Computed values

1. PtCu4Ni2 (P-1): r²SCAN+rVV10 (remark: doubtful: it includes the strain energy of another functional's geometry) E$_{f}$ -0.03 eV per atom
2. Pd$_{3}$Te$_{3}$Se (Cm): DFT (r2SCAN) E$_{f}$ -0.33 eV per atom
3. MgTiZn$_{2}$ (Fm-3m): hybrid DFT (HSE06) (remark: doubtful: it includes the strain energy of another functional's geometry) E$_{f}$ -0.05 eV per atom
4. Ag7Cu3 (P4mm): r²SCAN+SOC (remark: doubtful: it includes the strain energy of another functional's geometry) E$_{f}$ 0.06 eV per atom
5. MgCdZn3Te5 (Imm2): TM (remark: doubtful: it includes the strain energy of another functional's geometry) E$_{f}$ -0.43 eV per atom
6. titanium(IV) selenide (R-3m): DFT (LDA) (remark: doubtful: it includes the strain energy of another functional's geometry) E$_{f}$ -1.12 eV per atom
7. TiMo4 (R-3m): DFT (LDA) (remark: doubtful: it includes the strain energy of another functional's geometry) E$_{f}$ -0.14 eV per atom
8. NbCuAl (I4mm): hybrid DFT (HSE06) (remark: doubtful: it includes the strain energy of another functional's geometry) E$_{f}$ -0.26 eV per atom
9. In$_{3}$GaP$_{2}$Sb$_{2}$ (R3m): DFT (r2SCAN) E$_{f}$ -0.28 eV per atom
10. TiNbSi (Ima2): DFT (r2SCAN) E$_{f}$ -0.70 eV per atom
11. MoReS$_{4}$ (Cm), nanosheet, 1 monolayer: rVV10 E$_{f}$ -0.61 eV per atom
12. Zr$_{2}$CoPd$_{3}$Ge$_{3}$ (Amm2): hybrid DFT (HSE06) E$_{f}$ -0.64 eV per atom
13. TiPdSi (Pnma): hybrid DFT (HSE06) (remark: doubtful: it includes the strain energy of another functional's geometry) E$_{f}$ -0.96 eV per atom
14. Au$_{2}$Ag$_{7}$ (P-31m): PET-OMat-S (machine-learned potential) E$_{f}$ -0.04 eV per atom
15. PdAu3Cu2In3 (P-62m): PET-MAD-S 1.6 (machine-learned potential) E$_{f}$ -0.15 eV per atom
16. MgAg$_{2}$SiS$_{4}$ (I-42m): r²SCAN+D3(BJ) E$_{f}$ -0.82 eV per atom
17. V2Pd3 (Cmcm): MACE-MPA-0 (machine-learned potential) E$_{f}$ -0.20 eV per atom
18. TiC$_{2}$O$_{6}$ (P2$_{1}$/c): hybrid DFT (HSE06) E$_{f}$ -1.94 eV per atom
19. NbCo$_{4}$Ag (F-43m): DFT (r2SCAN) (remark: doubtful) E$_{f}$ 0.05 eV per atom
20. ZrNbCo$_{4}$ (F-43m): PET-OMat-S (machine-learned potential) E$_{f}$ -0.23 eV per atom
21. Li$_{2}$RuBr$_{6}$ (P-31m): DFT (LDA) (remark: doubtful: it includes the strain energy of another functional's geometry) E$_{f}$ -1.18 eV per atom
22. Ti$_{2}$Al (Pnma): DFT (LDA) (remark: doubtful: it includes the strain energy of another functional's geometry) E$_{f}$ -0.30 eV per atom
23. Ni2ZrGe2 (I4/mmm): BEEF-vdW (remark: doubtful: it includes the strain energy of another functional's geometry) E$_{f}$ -0.51 eV per atom
24. TiAuAl (P6$_{3}$/mmc): PET-OMAD-S (machine-learned potential) E$_{f}$ -0.54 eV per atom
25. magnesium hexafluorostannate (R-3): OFR2 (remark: doubtful: it includes the strain energy of another functional's geometry) E$_{f}$ -2.86 eV per atom
26. ordered Ba$_{0.5}$Sr$_{0.5}$ (I4$_{1}$/amd): DFT (r2SCAN) E$_{f}$ 0.00 eV per atom
27. Fe$_{3}$Pt$_{4}$Ni$_{2}$ (C2/m): DFT (r2SCAN) E$_{f}$ -0.27 eV per atom
28. VPdTe$_{4}$ (Cm), nanosheet, 1 monolayer: optB86b-vdW (remark: doubtful: it includes the strain energy of another functional's geometry) E$_{f}$ -0.15 eV per atom
29. Hf$_{3}$Pd$_{2}$NiGaAl$_{2}$ (Amm2): PET-OMat-S (machine-learned potential) E$_{f}$ -0.70 eV per atom
30. MgCu$_{2}$SiSe$_{3}$Te (Cm): DFT (r2SCAN) E$_{f}$ -0.55 eV per atom
31. cubic Cs$_{2}$NaAlF$_{6}$: PET-MAD-S 1.6 (machine-learned potential) E$_{f}$ -3.45 eV per atom
32. Mn2PdPtTe8 (C2/m): PET-OMat-S (machine-learned potential) E$_{f}$ -0.30 eV per atom